TASK run on interstitial H close to the interface of Al2O3 on the As-terminated (001) surface of GaAs, in GaAs, 1.0 Å from interface 2 (lower As-terminated GaAs(001) face/Al2O3), bonded to 1 As for q = +1 and 1 As for q = -1 (remark: one site in one model; the same calculation in HSE06 missed its lab check) finished: effective electron correlation energy, U_eff, of the defect in charge state 0 = -0.72 eV
PBEsol ΔSCF on r2SCAN+rVV10 geometries run on bare Ru(0001), C atom (bonded to 3 H and Hf, and to 3 Ru of the surface) of intact adsorbed Hf(MeCp)2Me(OMe), coverage 0.63 per nm² (remark: its lab check passed, but had no case like this; partly dissociated, with a bond stretched by over 18%; at best metastable, as a reacted form is lower) finished: C 1s core-level binding energy relative to EF (calibrated against one experimental peak) = 284.80 eV
r2SCAN on HSE06 geometries run on wurtzite ZnO, substitutional Pt on the Zn site, charge -1, spin 1/2, about Cs symmetry, nucleus: Zn with 4 O at 1.98 to 1.99 Å, 2.85 Å from the atom with the most spin, mean of 2 alike finished: spin-up minus spin-down electron count in the atom's Voronoi cell = 0.025 electrons
hybrid DFT (HSE06) run on hexagonal La2O3 in P-3m1, O self-interstitial, net spin moment: 1 μB for charge -1, 0 μB for charge -2 (remark: one charge is never the lowest (negative U); the carrier changes its orbital on the way; the host also self-traps holes; from an extrapolated curve; such barriers missed their lab check, and real ones can be far lower) finished: classical hole trapping barrier from configuration-coordinate potential energy curves, defect charge -2 before capture = 0.03 eV
PBEsol ΔSCF on r2SCAN+rVV10 geometries run on bare β-Ga2O3(010), Cl atom (bonded to 2 Ga of the surface) of reacted SiHCl3 (split into Cl2HSi (on Ga and O) and Cl (on Ga)), coverage 0.73 per nm² (remark: not checked against measurements; the surface is metastable, as it has a lower form; other products may be lower) finished: Cl 2p3/2 binding energy shift relative to Cl bonded to Si in gas-phase SiHCl3 = -1.14 eV
DFT-PBEsol run on Ti substituting for Sc at the coincidence interface of Al3Sc(111) with Si-terminated 3C-SiC(111), one solute atom per 1.16 nm², matched at 4:13 surface cells, rotated by 13.9°, SiC strained by 4.1% and 4.1% (remark: the same calculation in r2SCAN missed its lab check; an idealized interface, with no sites tried inside the SiC; the conductor would break within itself first) finished: change in ideal work of separation per segregant atom, Rice-Wang thermodynamic model, segregant on the Al3Sc fracture surface (negative if embrittling) = 0.58 eV
harmonic transition-state theory on r2SCAN+rVV10//rev-vdW-DF2 run on the reaction NH3* → NH2* + H* on Mo(110) precovered with 3.6 PF3 per nm², 1.12 nm² cell (remark: the same calculation in rev-vdW-DF2 missed its lab check on clean surfaces' barriers; any barrier to entering the layer is left out) finished: log10 of the reactive sticking probability at 300 °C, assuming no blocking by the layer = 0.0
DFT (r2SCAN) run on zinc-blende GaP in F-43m, substitutional Cd on the Ga site neighboring a P vacancy, charge +2, atom: Ga with 3 P at 2.29 to 2.30 Å, 2.9 Å from the defect finished: ground-state partial charge on gallium from Bader analysis = 0.74 e, Δq_Bader(Ga) relative to the pristine bulk = -0.06 e
harmonic transition-state theory on optB88-vdW//rev-vdW-DF2 run on WF6(ads) → WF5(ads) + F(ads) on WSi2(112) (tetragonal, Si termination, W precoverage 18.5 nm⁻²), slab area 1.24 × 10⁻¹⁴ cm² per cell (remark: the same calculation in rev-vdW-DF2 missed its lab check on clean surfaces' barriers; an adsorbed state may be short-lived; it may split as it lands; the layer is metastable; only an estimate, as no saddle converged; may be too fast, as any rise to the separated fragments isn't counted) finished: log₁₀ of the forward rate constant kf (s⁻¹) at 200 °C = 12.4, log₁₀ of the forward rate constant kf (s⁻¹) at 300 °C = 12.5, log₁₀ of the forward rate constant kf (s⁻¹) at 400 °C = 12.5
hybrid DFT (HSE06) run on alpha-quartz SiO2 in P3_221, substitutional Al on the Si site neighboring the K interstitial, ground-state configuration in each charge state (remark: the supercell may bias an open shell's anisotropy; depends on the cell's size; not checked against measurements) finished: defect level E(+1/0) − Ev, hydrostatic strain with ΔV/V₀ = -1.5% = 0.555 eV, defect level E(+1/0) − Ev, hydrostatic strain with ΔV/V₀ = +1.5% = 0.536 eV, (+1/0) charge transition level above the VBM at -2% biaxial strain in the (001) plane = 0.549 eV, (+1/0) charge transition level above the VBM at +2% biaxial strain in the (001) plane = 0.533 eV, ε(+1/0) − E_VBM for the lowest-energy orientation under [100] uniaxial stress at -1% strain = 0.581 eV, ε(+1/0) − E_VBM for the lowest-energy orientation under [100] uniaxial stress at +1% strain = 0.537 eV
DFT (r2SCAN) run on amorphous Ga-Zn oxide (Ga:Zn = 1:2), O atom (bonded to 4 Zn; 2.89 Å from the defect) at an O vacancy (charge 0; the missing O was bonded to 1 Ga and 3 Zn; nearest metals Zn at 1.5 Å, Ga at 1.7 Å, Zn at 2.2 Å, Zn at 2.2 Å and Zn at 3.3 Å) (remark: not checked against measurements; a learned potential made the glass; with the core hole its sign may differ) finished: initial-state oxygen 1s core-electron binding energy minus its mean value in the film without defects = 0.01 eV, O 1s binding energy shift without final-state effects, relative to the same atom in the absence of the defect = 0.20 eV
r2SCAN ΔSCF run on amorphous InGaZnO_x (In/Ga/Zn molar ratio 3/1/1), random atom, pristine (remark: not checked against measurements; a learned potential made the glass) finished: O 1s XPS binding energy shift from the oxygen average of the defect-free film, mean of the 5 sites coordinated to 2 In and 2 Zn = -0.35 eV, O 1s BE shift vs. the defect-free film's O mean (average of the 9 sites with 3 In as bonded neighbors) = -0.37 eV, O 1s XPS binding energy shift from the oxygen average of the defect-free film, mean of the 9 sites coordinated to 3 In and 1 Ga = 0.30 eV, O 1s XPS binding energy shift from the oxygen average of the defect-free film, mean of the 5 sites coordinated to 3 In and 1 Zn = -0.08 eV, O 1s BE shift vs. the defect-free film's O mean (average of the 6 sites with 4 In as bonded neighbors) = 0.01 eV, Zn 2p ⟨ΔEb⟩ over 16 sites (zero at the mean Zn binding energy of the film without defects) = 0.11 eV
CCSD(T)//ωB97X-D3(BJ) run on gas-phase ion-pair formation e⁻ + WO2Et2 → WO2Et⁻ (rearranged) + C2H5⁺ + e⁻ (remark: not checked against measurements) finished: thermochemical threshold at 0 K = 8.23 eV
HSE06-D3(BJ)//r2SCAN+rVV10 run on LaCl3(10-10) slab, reaction La* + 3 Cl* + 3 H2O(g) → La vacancy + La(OH)3(g) + 3 HCl(g) at a top La atom (originally bonded to 8 Cl), periodic surface cell, 1.96 nm² in area (remark: r2SCAN+rVV10 missed its lab check on which materials etch) finished: overall reaction energy per atom removed = 7.24 eV
hybrid DFT (HSE06) run on polar orthorhombic (Pca21) Hf0.5Zr0.5O2 with Na on 6.25% of the cation sites and compensating vacancies on 4.69% of the O sites, stress-free, one quasi-random Hf15Zr15Na2O61 cell (remark: not checked against measurements) finished: average high-frequency dielectric constant ε∞ = 4.37
hybrid DFT (HSE06) run on monoclinic ZrO2 in P2_1/c, substitutional Ca on the Zr site neighboring substitutional Ta on the Zr site, charge 0, spin 1/2, about C1 symmetry, nucleus: O with 3 Zr at 2.06 to 2.23 Å, 2.61 Å from the atom with the most spin (remark: this charge is never the stable one) finished: ¹⁷O hyperfine coupling (Axx + Ayy + Azz)/3 = -15.6 MHz, electron–nuclear dipolar coupling constant T for ¹⁷O (A∥ = A_iso + 2T) = -12.3 MHz, electric quadrupole interaction constant eQV_zz/h of O-17 = -1.67 MHz, quadrupole asymmetry parameter = 0.72, spin-up minus spin-down electron count in the atom's Voronoi cell = 0.071 electrons, atomic s spin population ρs (PAW sphere) = 0.002 electrons